Computed values

Mg3Pd2Ga4 (C2/m, No. 12) | DFT-r2SCAN | nearest neighbours (Pd–Ga): 2.60 Å | nearest neighbours (Mg–Pd): 2.65 Å
RaLaEuZnO5 (Fmmm) | DFT-r2SCAN | nearest neighbours (Zn–O): 1.95 Å | nearest neighbours (Eu–O): 2.29 Å | nearest neighbours (La–O): 2.36 Å | nearest neighbours (Ra–O): 2.91 Å
Ni8N (Fm-3m, No. 225) | DFT-r2SCAN | nearest neighbours (Ni–N): 1.84 Å | nearest neighbours (Ni–Ni): 2.45 Å
Hf3MnN (Cmcm, No. 63) | DFT-r2SCAN | nearest neighbours (Hf–N): 2.25 Å | nearest neighbours (Hf–Mn): 2.80 Å
Zn2InCr3S8 (R-3m) | DFT-r2SCAN | nearest neighbours (Zn–S): 2.33 Å | nearest neighbours (Cr–S): 2.42 Å | nearest neighbours (In–S): 2.57 Å
KCu2IBrCl (P21/m, No. 11) | r²SCAN+rVV10 | nearest neighbours (Cu–Cl): 2.37 Å | nearest neighbours (Cu–Br): 2.48 Å | nearest neighbours (Cu–I): 2.66 Å | nearest neighbours (K–Cl): 3.14 Å
SrBi2ScO6 (R3) | DFT-r2SCAN | nearest neighbours (Sc–O): 2.10 Å | nearest neighbours (Bi–O): 2.24 Å | nearest neighbours (Sr–O): 2.44 Å
Ba8As3PBr4 (R-3m, No. 166) | r²SCAN+rVV10 | nearest neighbours (Ba–P): 3.20 Å | nearest neighbours (Ba–As): 3.23 Å | nearest neighbours (Ba–Br): 3.49 Å